First-principles data

AsSiZr2 (10-11) (P6_3/mmc) by r²SCAN => surface energy 1.46 J/m2
N4Se4 (10-1) (C2/c) by r²SCAN+rVV10 => surface energy 0.20 J/m2
N2OSr4 (20-1) (P2/m) by r²SCAN => surface energy 0.52 J/m2
AsHfKO5 (100) (Pna2_1) by r²SCAN => surface energy 1.01 J/m2
CdPtO2(OH)2 (C2/m), (100) surface by r²SCAN => surface energy 0.40 J/m2
AcAl2 (Imma), (103) surface by r²SCAN => surface energy 0.88 J/m2
Cr3GaW2 (0001) (P-3m1) by r²SCAN => surface energy 2.75 J/m2
BiS2SbSe2 (130) (Cmc2_1) by r²SCAN+rVV10 => surface energy 0.43 J/m2
PbPa2O6 (Immm), (101) surface by r²SCAN => surface energy 0.62 J/m2
Bi6Na5Te12 (103) (P2/m) by r²SCAN+rVV10 => surface energy 0.34 J/m2
Ta3Co3GaSiAs (P212121), (010) surface, no spin by r²SCAN => surface energy 2.50 J/m2
Al4FeRu (011) (F222) by r²SCAN => surface energy 1.86 J/m2
Hf2HgN3Sc2 (10-10) (P6_3/mmc) by LDA => surface energy 1.84 J/m2
Al2LuO6Sc (010) (Pmc2_1) by r²SCAN => surface energy 1.84 J/m2
Ag2Hf2N (0001) (P-3m1) by r²SCAN => surface energy 0.91 J/m2
Li3S8VZn4 (110) (P-4) by r²SCAN => surface energy 0.42 J/m2